Crystal  Symmetry  Theory  Result
Zr₃GeTe₃  I4₁32  r²SCAN+rVV10  density of states at the Fermi level with spin-orbit coupling 0.39 per eV per atom
CsH2PO3Se  Cm  r2SCAN  splitting of the top two valence bands 0.00 eV